Calculated properties

Within HSE06 hybrid DFT, rhombohedral SrZr(BO3)2 (#148) (temperature: 300) is found to have a lattice thermal conductivity along the c axis at 300 K (BTE, HSE06) of 3.52 W m⁻¹ K⁻¹.

Within r²SCAN+rVV10, monoclinic ordered YTe0.2Se0.8 (#12) is found to have a plasma frequency along the a axis of 3.93 eV, a b-axis plasma frequency of 4.63 eV, an ωp,c of 4.08 eV and a largest plasma energy ħω_p along any direction of 4.67 eV.

Within Boltzmann equation in the hybrid HSE06, tetragonal Rh2WO6 (#136) (temperature: 300) is found to have a direction-averaged lattice thermal conductivity κ_lat at 300 K from the HSE06 phonon BTE of 20.42 W m⁻¹ K⁻¹, a lattice thermal conductivity along the least conductive direction at 300 K (BTE, HSE06) of 16.20 W m⁻¹ K⁻¹, a highest-to-lowest directional ratio of lattice thermal conductivity κl at 300 K obtained by solving the BTE with HSE06 of 1.39 and a mean relative phonon linewidth at 300 K (BTE, HSE06) of 0.96 %.

zircon-type YAsO4 (I41/amd) was studied in strained cells' stresses (r²SCAN), where its longitudinal modulus M passed to AMSET equals 217 GPa.

Within Ziman's formula (on r²SCAN's electron-phonon coupling, with PBEsol's spin-orbit correction), tetragonal Ta2Mo (#139) is found to have a d ln ρe-ph/dT at T = 300 K (r2SCAN, SOC-corrected where applicable) of 0.360 % per K.

GaAlN2 (P3m1) was studied in r²SCAN+rVV10, where its enthalpy of formation equals -1.2 eV/atom.

tetragonal CaCu4As3 (#123) was studied in r2SCAN meta-GGA, where its volumetric mass density equals 6.46 g/cm^3, its ΔE vs. competing phases equals 18 meV atom⁻¹, its E_coh equals 3.64 eV/atom and its total DOS at the Fermi energy equals 0.26 per eV per atom.

BaMnPF (P4/nmm) was studied in HSE06 with independent particles, at long wavelengths, where its zero-frequency IPA birefringence from the HSE06 band structure equals 0.237 and its n(0) (HSE06, IPA) equals 2.45.

orthorhombic lanthanum monogermanide (#63) (temperature: 300) was studied in r2SCAN meta-GGA, where its four-phonon scattering fraction for heat-carrying modes at 300 K from the Boltzmann transport equation with r2SCAN equals 8.7 % and its phonon mean free path at 50% cumulative lattice thermal conductivity at 300 K (BTE, r2SCAN) equals 31.0 nm.

Within r2SCAN meta-GGA, the (102) surface of BeSiP2 (I-42d) is found to have a specific surface energy of 1.3 J m⁻².

Within r2SCAN meta-GGA, Cu2HgGeTe2S2 (C2) (remark: with spin-orbit coupling) is found to have a ΔE vs. competing phases of 61 meV atom⁻¹.

Within r²SCAN+rVV10, rhombohedral CdInSbTe(01-15) surface (#160) (remark: may be polar) is found to have a specific surface energy of 0.6 J m⁻².

trigonal Ba3SrRe2O9 (#164) was studied in r2SCAN meta-GGA, where its total magnetic moment per atom equals 0.0 μ_B/atom.

β-boron trioxide(010) surface was studied in r2SCAN meta-GGA, where its specific surface energy equals 0.6 J m⁻². In the lab, B2O3 (phase not stated) shows a mean surface energy of 0.096 J/m² (solid).

rhombohedral Sr14Sn3As12 (#146) was studied in the Bethe-Salpeter equation (on r²SCAN's bands, from G0W0's gap), where its calculated first bright exciton energy (based on the G0W0 gap) equals 1.65 eV.

Sr3Fe2MoO9 (C2/m) was studied in r2SCAN meta-GGA, where its enthalpy of formation equals -2.5 eV/atom.

orthorhombic InAl2N3 (#36) was studied in G0W0 with the Wannier-Mott model (from r²SCAN) (remark: with the binding by the Wannier-Mott model), where its calculated optical energy gap from BSE on top of G0W0 equals 3.86 eV and its energy of the lowest-lying direct excitonic state at the G₀W₀+BSE level equals 3.86 eV.

Within r²SCAN+U, tetragonal NiGeTeO6 (#102) is found to have a volumetric mass density of 6.38 g/cm^3 and a ΔE vs. competing phases of -5 meV atom⁻¹.

β-silver metavanadate (#8) was studied in HSE06 hybrid DFT, where its calculated minimum direct band gap equals 2.79 eV and its calculated energy gap including spin-orbit interaction equals 2.72 eV.

Within r²SCAN, from the Fermi surface, rhombohedral Ti4C3N (#166) is found to have a mean free-carrier plasma frequency ωpl of 4.48 eV.

fcc cobalt was studied in r2SCAN meta-GGA, where its shear elastic modulus equals 107 GPa and its tensile modulus equals 276 GPa. When it is measured, the Young's modulus is 199.7 GPa (β (fcc), 298 K). When Co (P63/mmc) is measured, the shear modulus is 76.5 GPa.

hexagonal ScGaO3 (#185) was studied in r²SCAN+rVV10, at 0 K, by one route, where its spontaneous polarization equals 8.6 μC cm⁻².

Within HSE06 hybrid DFT, monoclinic BaPbAl4O8 (#6) is found to have a clamped-ion dielectric permittivity ε(∞) of 3.03, a lowest Γ-point optical vibrational wavenumber of 63 1/cm and a highest optical phonon frequency for q → 0 including the nonanalytic term of 954 1/cm.

Within rev-vdW-DF2, tetragonal Cs4NbO4 (#82) is found to have a total magnetic moment per atom of 0.0 μ_B/atom.